Relaxed structures from a DFT study of interstitial O near the interface of Al2O3 on GaN(0001)

They can include metastable forms and reference structures, such as a clean host or a free molecule. Learned potentials proposed many of the starting structures, and made any amorphous part.

A periodic cell (Al52Ga75H4N75O80), relaxed in r2SCAN:
286
Lattice="11.4785 0 0 -0.4415 11.47 0 -0.3313 -0.3754 23.6772" pbc="T T T"
N 5.572 3.224 0.007
N 0.785 10.085 0.038
N 8.728 2.449 0.13
N 2.507 4.008 0.091
N 10.945 4.792 0.146
N 7.837 5.468 0.074
N 6.53 0.166 0.246
N 0.326 1.688 0.197
N 4.72 6.266 0.206
N 6.943 8.552 0.167
N 3.897 9.368 0.212
N 1.67 7.064 0.26
N 10.023 7.818 0.287
N 9.15 10.883 0.287
Ga 5.148 1.472 0.697
Ga 2.149 2.193 0.709
Ga 7.333 3.718 0.705
Ga 10.463 3.007 0.78
Ga 4.298 4.461 0.77
Ga 1.215 5.247 0.819
Ga 9.55 5.996 0.818
Ga 6.54 6.742 0.785
Ga 3.463 7.579 0.84
Ga 0.319 8.354 0.828
Ga 5.661 9.825 0.848
Ga 2.531 10.624 0.757
Ga 10.959 11.334 0.802
Ga 8.294 0.721 0.859
Ga 8.67 9.077 0.887
N 5.174 1.435 2.683
N 2.102 2.201 2.68
N 10.491 2.97 2.73
N 7.383 3.719 2.699
N 4.294 4.486 2.731
N 6.518 6.784 2.746
N 2.527 10.62 2.72
N 10.944 11.373 2.744
N 8.278 0.686 2.786
N 1.217 5.263 2.756
N 9.598 6.011 2.766
N 3.422 7.564 2.773
N 0.338 8.328 2.766
N 8.712 9.088 2.812
N 5.638 9.853 2.78
Ga 5.626 3.209 3.348
Ga 6.499 0.182 3.381
Ga 3.419 0.934 3.353
Ga 0.344 1.695 3.364
Ga 8.717 2.478 3.382
Ga 2.536 3.974 3.371
Ga 10.93 4.747 3.394
Ga 7.826 5.493 3.372
Ga 4.749 6.271 3.367
Ga 1.657 7.045 3.401
Ga 10.046 7.8 3.395
Ga 6.946 8.564 3.414
Ga 3.858 9.358 3.384
Ga 0.783 10.108 3.405
Ga 9.169 10.88 3.403
N 6.509 0.18 5.328
N 3.414 0.934 5.311
N 0.338 1.69 5.321
N 8.73 2.465 5.337
N 5.632 3.22 5.307
N 2.529 3.981 5.328
N 10.932 4.745 5.346
N 7.837 5.511 5.323
N 4.748 6.287 5.32
N 1.652 7.039 5.347
N 10.052 7.804 5.344
N 3.858 9.355 5.332
N 0.774 10.101 5.348
N 6.956 8.585 5.356
N 9.174 10.878 5.35
Ga 4.305 4.497 5.933
Ga 11.38 -0.088 5.991
Ga 8.278 0.677 5.971
Ga 5.177 1.444 5.957
Ga 2.094 2.198 5.978
Ga 10.499 2.96 5.982
Ga 7.396 3.733 5.961
Ga 1.214 5.258 5.991
Ga 9.6 6.019 5.969
Ga 6.52 6.792 5.956
Ga 3.421 7.564 5.954
Ga 0.334 8.317 5.989
Ga 8.736 9.088 5.978
Ga 5.625 9.868 5.967
Ga 2.534 10.626 5.977
N -0.084 -0.099 7.945
N 8.281 0.667 7.924
N 5.167 1.449 7.902
N 2.088 2.198 7.937
N 10.509 2.951 7.942
N 7.404 3.736 7.912
N 4.307 4.509 7.876
N 9.6 6.017 7.919
N 6.533 6.813 7.899
N 3.417 7.572 7.9
N 0.34 8.308 7.94
N 8.757 9.088 7.926
N 5.624 9.884 7.914
N 2.526 10.626 7.924
N 1.208 5.258 7.96
Ga 8.731 2.449 8.545
Ga 5.624 3.231 8.512
Ga 2.563 3.979 8.541
Ga 4.759 6.301 8.488
Ga 6.969 8.617 8.516
Ga 3.857 9.36 8.539
Ga 6.5 0.205 8.57
Ga 3.416 0.929 8.579
Ga 0.338 1.666 8.62
Ga 10.898 4.746 8.58
Ga 7.835 5.527 8.557
Ga 1.671 7.053 8.575
Ga 10.058 7.785 8.581
Ga 0.782 10.08 8.604
Ga 9.184 10.878 8.576
N 5.621 3.252 10.442
N 4.773 6.326 10.407
N 6.981 8.671 10.447
N 6.47 0.262 10.525
N 3.392 0.925 10.533
N 8.738 2.453 10.484
N 2.596 3.979 10.5
N 7.808 5.535 10.519
N 10.065 7.752 10.532
N 3.85 9.373 10.477
N 9.207 10.889 10.521
N 0.335 1.633 10.61
N 10.874 4.744 10.556
N 1.696 7.027 10.558
N 0.796 10.017 10.564
Ga 7.388 3.72 11.041
Ga 1.221 5.217 11.009
Ga 10.476 2.929 11.14
Ga 4.37 4.567 11.067
Ga 6.502 6.871 11.063
Ga 3.484 7.588 11.093
Ga 8.768 9.11 11.079
Ga 5.624 9.926 11.068
Ga 8.273 0.671 11.182
Ga 5.118 1.532 11.19
Ga 2.111 2.212 11.173
Ga 0.337 8.235 11.239
Ga 2.535 10.607 11.188
Ga 9.532 6.021 11.266
Ga -0.516 11.271 11.277
H 8.317 0.615 12.717
O 1.116 5.025 12.844
O 6.577 7.389 12.825
O 7.319 3.358 12.864
O 4.799 4.82 12.897
O 3.875 7.515 12.896
O 9.078 8.96 12.904
O 5.324 10.001 12.882
O 4.695 2.015 12.97
O 1.837 2.435 13.006
O 10.418 3.004 13.079
O 9.036 6.133 13.125
O 0.233 7.85 13.144
O -0.242 10.71 13.066
O 2.568 10.835 13.063
Al 8.137 7.672 13.638
Al 5.617 3.355 13.734
Al 0.551 3.57 13.792
Al 5.294 8.389 13.806
Al 8.749 2.908 13.866
Al 4.031 6.075 13.931
Al 0.84 6.378 13.939
Al 10.588 9.201 14.033
Al 4.155 10.897 13.959
Al 1.154 11.145 14.257
Al 2.951 2.384 14.412
O 8.691 1.349 14.751
O 2.425 6.221 14.772
O 6.982 8.632 14.834
O -0.275 5.242 14.853
Al 9.355 5.743 14.903
O 5.578 0.48 14.98
O 4.136 3.662 14.963
O 4.262 9.428 14.987
O 0.463 0.794 15.131
O 5.094 6.876 15.065
O 9.702 7.632 15.065
O 3.113 0.732 15.167
O 6.654 2.98 15.205
O 8.976 4.031 15.158
O 0.771 9.638 15.183
O 9.467 10.256 15.17
Al 10.194 0.506 15.33
O 1.445 3.126 15.323
Al 7.055 1.185 15.577
O 7.536 5.956 15.619
Al 7.982 9.667 15.902
Al 6.532 7.339 16.12
Al 7.454 4.23 16.243
Al 4.541 0.854 16.48
Al 2.404 6.514 16.518
O 7.279 11.107 16.538
Al 0.689 1.992 16.592
Al 4.325 3.991 16.692
Al -0.194 5.109 16.672
Al 4.105 9.168 16.679
O 10.398 1.406 16.821
O 0.729 6.538 16.927
Al 9.693 7.67 16.927
O 2.611 8.235 16.855
Al 1.037 9.173 16.854
O 9.699 5.862 16.984
O 8.034 8.312 17.04
O 6.177 1.448 17.195
O 3.839 2.382 17.239
O 5.915 4.527 17.337
O 3.219 5.231 17.41
O 5.369 8.065 17.357
O 10.823 9.023 17.353
O -0.006 3.556 17.469
O 4.015 10.774 17.459
O 8.498 3.748 17.701
Al 9.602 2.423 17.97
Al 7.169 0.365 18.065
O 1.572 1.425 18.098
O 1.587 9.904 18.46
O 8.525 1.182 18.732
Al 8.946 5.174 18.717
Al 3.252 2.319 18.907
O 9.942 7.527 18.865
Al 5.077 7.671 19.065
Al 10.356 9.428 19.056
Al 1.578 0.016 19.212
Al 5.829 4.571 19.159
O 2.113 3.699 19.329
O 8.748 6.839 19.328
O 5.945 10.801 19.255
O -0.597 11.12 19.295
Al 0.294 3.527 19.368
O 10.717 5.037 19.363
Al 2.934 5.324 19.384
O 4.653 6 19.412
O 3.768 8.834 19.407
O 8.727 10.14 19.38
Al 4.126 10.675 19.37
O 10.556 2.248 19.489
O 1.708 6.679 19.467
O 3.411 0.621 19.605
Al 9.869 0.543 19.702
O 4.744 3.253 19.666
Al 1.98 8.494 19.652
O 7.443 4.915 19.778
Al -0.111 6.692 19.83
Al 7.15 9.677 19.869
O 6.461 8.115 19.975
O 0.17 8.583 20.082
O 1.593 -0.278 21.142
O 0.518 3.674 21.299
O 3.013 5.149 21.309
O 3.989 10.631 21.336
O 9.324 0.638 21.427
O 6.713 2.1 21.371
O 10.763 6.336 21.526
O 2.063 8.654 21.485
O 3.381 2.292 21.588
Al 5.207 2.939 21.583
O 8.971 3.846 21.616
O 5.729 4.748 21.623
O 7.256 9.743 21.645
Al 3.166 0.464 21.697
Al 7.538 5.066 21.678
O 10.02 9.234 21.749
O 7.947 6.862 21.793
O 4.803 7.634 21.767
Al 0.484 9.583 21.765
Al 8.332 2.132 21.923
Al 2.213 3.652 21.879
Al 6.605 8.06 21.902
Al 10.593 4.534 21.953
Al 4.437 5.896 22.027
Al 3.672 9.015 22.04
Al 9.57 7.504 22.136
Al 8.775 10.468 22.144
H 6.231 -0.238 22.902
H -0.028 1.29 22.853
H 1.35 6.712 22.917
N 3.082 0.505 23.667

A periodic cell (Al52Ga75H4N75O80), relaxed in r2SCAN:
286
Lattice="11.4785 0 0 -0.4415 11.47 0 -0.3313 -0.3754 23.6772" pbc="T T T"
N 0.799 10.095 0.043
N 8.74 2.461 0.117
N 2.527 4.009 0.079
N 10.955 4.793 0.123
N 7.859 5.506 0.054
N 6.541 0.169 0.239
N 0.337 1.693 0.189
N 4.746 6.252 0.219
N 3.892 9.383 0.237
N 1.69 7.067 0.258
N 10.049 7.838 0.302
N 6.969 8.559 0.273
N 9.156 10.889 0.28
Ga 5.162 1.488 0.678
Ga 2.159 2.198 0.699
Ga 7.356 3.74 0.68
Ga 10.476 3.015 0.769
Ga 4.308 4.456 0.772
Ga 1.226 5.246 0.802
Ga 9.578 6.008 0.811
Ga 6.55 6.729 0.828
Ga 3.482 7.578 0.843
Ga 0.349 8.363 0.838
Ga 2.535 10.645 0.767
Ga 10.967 11.343 0.796
Ga 8.305 0.734 0.852
Ga 8.712 9.096 0.925
Ga 5.652 9.845 0.877
N 5.187 1.444 2.668
N 2.113 2.205 2.671
N 10.504 2.976 2.721
N 7.397 3.731 2.68
N 4.306 4.487 2.731
N 1.229 5.267 2.745
N 2.536 10.632 2.726
N 10.953 11.379 2.739
N 8.29 0.694 2.78
N 9.614 6.018 2.76
N 6.531 6.783 2.77
N 3.437 7.566 2.776
N 0.357 8.334 2.773
N 8.733 9.096 2.837
N 5.646 9.863 2.799
Ga 5.643 3.216 3.341
Ga 6.511 0.195 3.382
Ga 3.433 0.944 3.35
Ga 0.355 1.701 3.359
Ga 8.73 2.487 3.372
Ga 2.545 3.977 3.366
Ga 10.944 4.751 3.39
Ga 7.847 5.495 3.377
Ga 4.758 6.27 3.376
Ga 1.672 7.045 3.401
Ga 10.066 7.802 3.403
Ga 6.96 8.571 3.421
Ga 3.862 9.363 3.389
Ga 0.792 10.117 3.409
Ga 9.184 10.893 3.411
N 6.521 0.186 5.326
N 3.425 0.939 5.307
N 0.348 1.693 5.316
N 8.743 2.47 5.327
N 5.646 3.223 5.299
N 2.539 3.982 5.323
N 10.944 4.747 5.342
N 7.852 5.513 5.323
N 4.758 6.288 5.324
N 1.663 7.041 5.346
N 10.065 7.805 5.348
N 3.864 9.357 5.334
N 6.968 8.587 5.358
N 0.782 10.107 5.35
N 9.187 10.884 5.353
Ga 4.314 4.495 5.93
Ga 11.393 -0.082 5.998
Ga 8.291 0.684 5.967
Ga 5.186 1.449 5.954
Ga 2.103 2.201 5.977
Ga 10.51 2.961 5.981
Ga 7.409 3.734 5.958
Ga 1.225 5.258 5.99
Ga 9.614 6.021 5.971
Ga 6.532 6.792 5.954
Ga 3.43 7.566 5.956
Ga 0.346 8.321 5.991
Ga 8.749 9.092 5.977
Ga 5.635 9.871 5.96
Ga 2.543 10.632 5.978
N 8.296 0.67 7.915
N 5.175 1.449 7.897
N 2.095 2.198 7.935
N 10.52 2.948 7.942
N 7.415 3.734 7.904
N 4.313 4.505 7.871
N 9.609 6.018 7.918
N 6.543 6.81 7.895
N 3.425 7.572 7.9
N 0.348 8.312 7.94
N 8.769 9.091 7.923
N 5.632 9.881 7.903
N 2.532 10.63 7.922
N -0.073 -0.095 7.95
N 1.217 5.256 7.958
Ga 6.515 0.202 8.548
Ga 8.739 2.45 8.546
Ga 5.636 3.23 8.507
Ga 2.571 3.974 8.542
Ga 4.768 6.296 8.48
Ga 6.98 8.616 8.505
Ga 3.863 9.364 8.532
Ga 3.423 0.932 8.583
Ga 0.351 1.668 8.632
Ga 10.905 4.745 8.579
Ga 7.844 5.523 8.555
Ga 1.675 7.053 8.569
Ga 10.067 7.786 8.581
Ga 0.791 10.083 8.611
Ga 9.196 10.88 8.577
N 5.633 3.249 10.432
N 4.778 6.315 10.399
N 6.991 8.667 10.431
N 6.496 0.248 10.489
N 3.402 0.928 10.535
N 8.741 2.452 10.483
N 2.598 3.971 10.501
N 7.814 5.529 10.513
N 1.693 7.026 10.547
N 10.07 7.752 10.531
N 3.852 9.377 10.468
N 9.219 10.889 10.521
N 0.349 1.636 10.628
N 10.875 4.741 10.551
N 0.802 10.019 10.572
Ga 1.224 5.215 10.995
Ga 6.509 6.869 11.044
Ga 5.635 9.924 11.041
Ga 10.476 2.926 11.142
Ga 7.392 3.718 11.054
Ga 4.375 4.553 11.058
Ga 3.484 7.587 11.06
Ga 8.775 9.11 11.077
Ga 8.282 0.667 11.177
Ga 5.156 1.51 11.157
Ga 2.126 2.212 11.209
Ga 0.34 8.238 11.241
Ga 2.538 10.614 11.198
Ga 9.535 6.019 11.261
Ga -0.509 11.271 11.294
H 8.312 0.615 12.711
O 1.102 5.033 12.826
O 6.573 7.395 12.8
O 4.838 1.869 12.949
O 7.315 3.367 12.879
O 4.752 4.748 12.904
O 3.861 7.506 12.858
O 9.078 8.963 12.905
O 5.333 10.02 12.851
O 1.842 2.463 13.051
O 10.396 3.001 13.078
O 9.028 6.133 13.117
O 0.233 7.861 13.147
O -0.249 10.718 13.086
O 2.55 10.867 13.073
Al 8.13 7.674 13.624
Al 5.602 3.281 13.743
Al 0.505 3.601 13.789
Al 5.27 8.398 13.765
Al 8.729 2.896 13.882
Al 4.015 6.062 13.882
Al 0.834 6.385 13.924
Al 4.173 10.955 13.904
Al 10.574 9.2 14.056
Al 1.133 11.15 14.29
Al 2.82 2.408 14.551
O 2.422 6.2 14.748
O 8.657 1.331 14.758
O -0.29 5.229 14.811
O 6.961 8.637 14.805
Al 9.338 5.739 14.894
O 4.21 9.445 14.909
O 5.551 0.461 15.034
O 4.119 3.581 14.988
O 5.093 6.854 14.987
O 9.689 7.621 15.079
O 0.424 0.794 15.177
O 3.053 0.752 15.217
O 6.649 2.967 15.237
O 8.981 4.016 15.176
O 0.713 9.643 15.218
O 9.45 10.251 15.191
Al 10.151 0.504 15.369
O 1.345 3.159 15.369
Al 7.035 1.171 15.616
O 7.526 5.939 15.609
Al 7.962 9.648 15.896
Al 6.495 7.321 16.052
Al 7.467 4.225 16.277
Al 4.511 0.844 16.507
Al 2.398 6.495 16.496
Al 0.619 1.977 16.646
Al -0.171 5.048 16.618
Al 4.021 9.185 16.591
O 7.275 11.085 16.564
Al 4.345 3.971 16.713
O 2.551 8.228 16.812
O 10.324 1.435 16.851
O 9.718 5.819 16.944
O 0.729 6.479 16.904
Al 0.973 9.142 16.881
Al 9.656 7.609 16.994
O 8 8.256 16.99
O 6.157 1.413 17.24
O 5.257 8.054 17.204
O 3.827 2.377 17.282
O 5.926 4.533 17.352
O 3.221 5.218 17.39
O 10.77 8.929 17.423
O 3.97 10.751 17.447
O -0.016 3.552 17.515
O 8.499 3.82 17.772
Al 9.546 2.451 18.038
Al 7.155 0.322 18.1
O 1.522 1.404 18.122
O 1.564 9.869 18.473
Al 9.06 5.369 18.692
O 8.488 1.178 18.774
Al 5.072 7.657 18.903
Al 3.31 2.324 18.971
O 9.729 7.225 18.974
O 7.058 7.981 19.016
Al 10.287 9.322 19.111
Al 1.545 -0.012 19.21
Al 5.899 4.642 19.181
O 5.923 10.702 19.25
Al 4.097 10.621 19.348
O -0.616 11.039 19.304
Al 0.307 3.473 19.389
O 2.14 3.683 19.353
Al 2.936 5.326 19.368
O 4.653 6.011 19.366
O 3.75 8.783 19.373
O 8.707 10.148 19.416
O 10.557 2.201 19.513
O 10.701 4.96 19.458
O 1.678 6.642 19.457
O 3.417 0.6 19.6
Al 1.955 8.445 19.645
Al 9.862 0.498 19.694
O 4.817 3.281 19.673
O 7.538 5.199 19.72
Al -0.189 6.671 19.808
Al 7.143 9.576 19.848
O 0.125 8.512 20.072
O 6.141 8.001 20.275
O 1.59 -0.275 21.14
O 0.538 3.632 21.314
O 3.056 5.145 21.307
O 3.978 10.606 21.326
O 9.323 0.634 21.43
O 6.73 2.093 21.353
O 3.408 2.291 21.549
O 2.045 8.652 21.472
Al 5.24 2.953 21.555
O 8.957 3.865 21.595
O 5.796 4.789 21.553
O 10.78 6.328 21.555
O 7.282 9.683 21.632
Al 3.176 0.459 21.672
Al 7.595 5.141 21.653
O 8.01 6.942 21.751
O 10.051 9.263 21.755
Al 0.484 9.595 21.766
Al 8.347 2.138 21.905
Al 2.238 3.65 21.864
Al 10.606 4.527 21.914
O 4.797 7.651 21.928
Al 4.469 5.896 22.036
Al 6.628 8.067 22.096
Al 3.647 9.016 22.062
Al 8.776 10.471 22.133
Al 9.634 7.534 22.152
H -0.017 1.297 22.845
H 6.236 -0.243 22.895
H 1.361 6.722 22.914
N 3.096 0.516 23.652
N 5.261 2.868 23.658

A periodic cell (Al52Ga75H4N75O80, charge -1, net moment 1 μB), relaxed in r2SCAN:
286
Lattice="11.4785 0 0 -0.4415 11.47 0 -0.3313 -0.3754 23.6772" pbc="T T T"
N 3.446 0.918 0
N 5.591 3.267 0.008
N 8.736 2.483 0.12
N 2.524 4.028 0.099
N 10.95 4.827 0.097
N 7.848 5.5 0.069
N 10.033 7.905 0.115
N 6.941 8.589 0.145
N 0.839 10.163 0.136
N 6.54 0.199 0.241
N 0.337 1.727 0.202
N 4.736 6.285 0.186
N 1.671 7.096 0.233
N 3.895 9.39 0.192
N 9.152 10.94 0.318
Ga 5.17 1.516 0.695
Ga 2.164 2.215 0.711
Ga 7.356 3.757 0.696
Ga 9.577 6.089 0.72
Ga 10.468 3.055 0.757
Ga 4.312 4.491 0.768
Ga 1.214 5.276 0.785
Ga 6.553 6.777 0.761
Ga 3.469 7.601 0.815
Ga 0.302 8.393 0.773
Ga 8.69 9.103 0.828
Ga 5.662 9.852 0.821
Ga 2.581 10.668 0.794
Ga 10.965 11.381 0.829
Ga 8.294 0.765 0.865
N 5.187 1.466 2.686
N 2.112 2.223 2.685
N 10.5 3.002 2.718
N 7.396 3.748 2.697
N 4.305 4.511 2.732
N 1.224 5.289 2.733
N 9.614 6.057 2.706
N 6.525 6.812 2.73
N 0.341 8.354 2.734
N 2.554 10.65 2.748
N 8.282 0.718 2.794
N 3.43 7.587 2.756
N 8.724 9.111 2.775
N 5.646 9.879 2.765
N 10.951 11.407 2.766
Ga 5.641 3.239 3.345
Ga 7.849 5.529 3.336
Ga 6.506 0.205 3.377
Ga 3.435 0.965 3.362
Ga 0.35 1.73 3.364
Ga 8.729 2.508 3.377
Ga 2.542 4.002 3.359
Ga 10.931 4.787 3.362
Ga 4.76 6.297 3.355
Ga 1.66 7.073 3.374
Ga 10.054 7.83 3.371
Ga 6.961 8.591 3.388
Ga 3.875 9.374 3.382
Ga 0.793 10.128 3.389
Ga 9.172 10.899 3.388
N 6.516 0.194 5.328
N 3.424 0.952 5.32
N 0.345 1.71 5.324
N 8.74 2.483 5.336
N 5.642 3.237 5.307
N 2.536 3.998 5.322
N 10.936 4.767 5.327
N 7.849 5.532 5.301
N 4.757 6.303 5.313
N 1.659 7.058 5.33
N 10.058 7.822 5.329
N 6.966 8.601 5.339
N 3.868 9.366 5.333
N 0.782 10.116 5.34
N 9.179 10.891 5.343
Ga 4.313 4.513 5.926
Ga 6.531 6.808 5.943
Ga 3.428 7.576 5.948
Ga 11.387 -0.074 5.982
Ga 8.287 0.692 5.965
Ga 5.188 1.459 5.959
Ga 2.101 2.215 5.977
Ga 10.507 2.981 5.976
Ga 7.406 3.755 5.951
Ga 1.218 5.276 5.976
Ga 9.607 6.039 5.958
Ga 0.34 8.332 5.978
Ga 8.742 9.102 5.97
Ga 5.636 9.879 5.962
Ga 2.542 10.638 5.972
N -0.079 -0.093 7.941
N 8.29 0.674 7.921
N 5.176 1.452 7.906
N 2.095 2.202 7.937
N 10.517 2.958 7.94
N 7.41 3.745 7.904
N 4.313 4.514 7.872
N 9.602 6.024 7.912
N 6.538 6.819 7.892
N 3.423 7.575 7.898
N 0.342 8.314 7.932
N 8.759 9.094 7.922
N 5.63 9.886 7.91
N 2.531 10.63 7.922
N 1.214 5.263 7.951
Ga 8.735 2.458 8.541
Ga 5.632 3.236 8.512
Ga 2.57 3.981 8.536
Ga 4.766 6.303 8.488
Ga 6.972 8.62 8.521
Ga 3.862 9.364 8.541
Ga 6.511 0.203 8.568
Ga 3.422 0.931 8.583
Ga 0.346 1.669 8.622
Ga 10.902 4.755 8.576
Ga 7.838 5.532 8.559
Ga 1.673 7.059 8.568
Ga 10.061 7.791 8.579
Ga 0.786 10.084 8.604
Ga 9.191 10.882 8.577
N 5.626 3.244 10.442
N 4.776 6.315 10.411
N 6.487 0.246 10.52
N 3.399 0.915 10.537
N 8.74 2.455 10.479
N 2.602 3.967 10.493
N 7.806 5.529 10.523
N 1.694 7.025 10.55
N 10.064 7.75 10.531
N 6.977 8.666 10.453
N 3.852 9.368 10.479
N 9.212 10.881 10.524
N 0.344 1.626 10.615
N 10.876 4.744 10.552
N 0.797 10.011 10.565
Ga 1.229 5.21 10.992
Ga 10.481 2.925 11.133
Ga 7.386 3.714 11.061
Ga 4.375 4.552 11.076
Ga 6.502 6.868 11.077
Ga 3.484 7.581 11.088
Ga 8.764 9.102 11.092
Ga 5.622 9.921 11.092
Ga 8.284 0.67 11.18
Ga 5.138 1.51 11.184
Ga 2.122 2.203 11.19
Ga 0.334 8.231 11.245
Ga 2.534 10.598 11.204
Ga 9.53 6.019 11.273
Ga -0.513 11.259 11.295
H 8.346 0.638 12.716
O 1.157 5.005 12.821
O 6.557 7.389 12.838
O 7.307 3.319 12.879
O 4.781 4.763 12.916
O 3.857 7.491 12.891
O 9.053 8.935 12.913
O 5.291 10.009 12.901
O 4.764 1.907 12.97
O 1.852 2.423 13.028
O 10.422 2.979 13.064
O 9.023 6.117 13.12
O 0.22 7.822 13.146
O -0.258 10.669 13.08
O 2.531 10.799 13.075
Al 8.117 7.651 13.674
Al 5.606 3.276 13.765
Al 0.545 3.565 13.784
Al 5.261 8.394 13.825
Al 8.749 2.85 13.854
Al 4.02 6.048 13.922
Al 0.859 6.354 13.916
Al 4.114 10.931 13.995
Al 10.552 9.163 14.064
Al 1.12 11.088 14.294
Al 2.888 2.34 14.497
O 8.681 1.319 14.769
O -0.258 5.186 14.782
O 2.421 6.19 14.778
Al 9.348 5.709 14.896
O 6.95 8.613 14.867
O 5.581 0.444 15.049
O 4.117 3.587 14.978
O 4.207 9.416 14.992
O 8.952 3.996 15.121
O 5.062 6.857 15.059
O 9.633 7.614 15.077
O 0.422 0.741 15.172
O 3.102 0.668 15.17
O 0.689 9.587 15.235
O 9.449 10.203 15.19
O 6.626 2.931 15.264
O 1.395 3.085 15.346
Al 10.141 0.451 15.395
O 7.503 5.933 15.607
Al 7.066 1.134 15.668
Al 7.98 9.605 15.951
Al 6.475 7.3 16.133
Al 7.457 4.211 16.247
Al 2.403 6.475 16.534
O 7.356 11.092 16.548
Al 4.598 0.791 16.569
Al 0.646 1.92 16.627
Al -0.155 5.01 16.589
Al 4.353 3.945 16.706
Al 4.03 9.138 16.684
O 9.734 5.762 16.817
O 10.352 1.343 16.889
O 0.732 6.43 16.944
O 2.534 8.205 16.874
Al 0.922 9.113 16.919
Al 9.604 7.551 17.002
O 7.949 8.231 17.096
O 6.221 1.306 17.303
O 3.872 2.333 17.262
O 5.927 4.522 17.345
O 3.237 5.187 17.399
O 5.286 8.024 17.357
O 10.695 8.894 17.448
O -0.031 3.492 17.455
O 3.981 10.715 17.497
O 8.517 3.803 17.696
Al 9.616 2.477 17.996
O 1.55 1.372 18.11
Al 7.331 0.247 18.175
O 1.517 9.886 18.471
Al 9.038 5.228 18.68
O 8.458 1.398 18.825
O 9.668 6.94 18.813
Al 3.345 2.298 18.953
O 8.59 10.469 18.983
Al 5.024 7.681 19.083
Al 10.235 9.414 19.143
Al 1.551 -0.007 19.244
Al 5.889 4.627 19.171
O 2.162 3.649 19.326
O 6.006 10.627 19.264
Al 0.357 3.444 19.379
O 10.734 4.881 19.399
Al 2.949 5.295 19.382
O 4.647 5.994 19.414
Al 4.2 10.635 19.397
O -0.619 11.062 19.438
O 10.624 2.198 19.485
O 1.713 6.607 19.471
O 3.7 8.812 19.465
O 3.463 0.602 19.618
Al 9.834 0.577 19.657
O 4.81 3.275 19.663
O 7.528 5.127 19.704
Al -0.18 6.611 19.731
Al 1.881 8.446 19.652
Al 7.394 9.469 19.774
O 0.079 8.401 19.916
O 6.434 8.046 19.971
O 9.046 8.404 20.129
O 1.632 -0.176 21.184
O 0.549 3.648 21.313
O 3.048 5.125 21.313
O 9.316 0.686 21.41
O 6.699 2.082 21.391
O 4.018 10.632 21.363
O 10.705 6.328 21.452
O 1.966 8.732 21.477
O 3.427 2.315 21.581
Al 5.23 2.966 21.569
O 8.952 3.859 21.584
O 5.781 4.769 21.562
O 7.401 9.704 21.589
Al 3.232 0.494 21.689
Al 7.575 5.118 21.669
O 7.919 6.859 21.8
O 4.777 7.648 21.767
Al 9.55 7.668 21.834
O 10.217 9.514 21.849
Al 8.327 2.15 21.898
Al 2.234 3.651 21.893
Al 10.596 4.555 21.881
Al 6.605 8.079 21.87
Al 0.523 9.77 21.903
Al 4.466 5.903 22.001
Al 3.629 9.016 22.002
Al 8.818 10.561 22.178
H 6.238 -0.194 22.896
H -0.012 1.323 22.858
H 1.34 6.739 22.889
